Computed values

With binary-encounter-Bethe (BEB) theory on G0W0 levels//ωB97X-D3(BJ), we obtain for gaseous Te(OH) (name: hydroxotellurium) (remark: not checked against measurements) a total cross section for ionization by electron impact at 10 eV of 0.483 Å², a total cross section for ionization by electron impact at 12 eV of 1.23 Å², a total cross section for ionization by electron impact at 15 eV of 2.36 Å², a total cross section for ionization by electron impact at 20 eV of 3.97 Å², a total cross section for ionization by electron impact at 30 eV of 5.99 Å² and a total cross section for ionization by electron impact at 50 eV of 7.29 Å².

With ωB97M-V//r2SCAN+rVV10, we obtain for the ligand transfer O* + SOF2 → O-SOF* + F*, which hands F to a top Hf atom (originally bonded to 6 O) on clean m-HfO2(-111) (A = 1.31 nm² per surface cell) (remark: not checked against measurements) an adsorption energy of the unreacted molecule (negative = exothermic) of -1.06 eV and a reaction energy with the separated reactants as the zero of energy of -2.76 eV.

With r²SCAN, we obtain for an O atom (bonded to 2 In and 1 Ga; 3.14 Å from the defect) at interstitial H (charge +1; as a hydroxyl; nearest metals In at 2.5 Å, In at 2.6 Å, In at 2.8 Å, Ga at 2.8 Å and In at 3.1 Å) in amorphous In-Ga oxide (In:Ga = 2:1) (remark: not checked against measurements; a learned potential made the glass; without the cell's charged background, about 0.2 eV higher per unit of positive charge; with the core hole its sign may differ) a ΔEB(O 1s, initial state) with respect to the pristine-film O average of 0.58 eV and an initial-state ΔBE(O 1s) vs. the same atom without the defect of 0.14 eV.

With r2SCAN on HSE06 geometries, we obtain for Ni on C's site in C (Fd-3m) (charge -1, spin 3/2, about Td symmetry, nucleus: C with 4 C at 1.52 to 1.55 Å, 3.92 Å from the atom with the most spin, mean of 12 alike) (remark: in a test radical the isotropic part was over 25% off the all-electron value) an A_iso(¹³C) of 9.43 MHz and an axial component b of the carbon-13 hyperfine tensor (A∥ = a + 2b) of 1.14 MHz.